DFT results

We ran PBEsol on the (100) surface of CaFeCoC2 [I-4m2] (5.1 Å film) and found that its surface energy σ is 2.32 J/m².
When an InCu₂Mg(110) slab [Fm3̄m] (6.6 Å slab) is calculated with HSE06 (remark: doubtful), the density of states within about 0.2 eV of the Fermi energy is 0.350 states/eV per atom.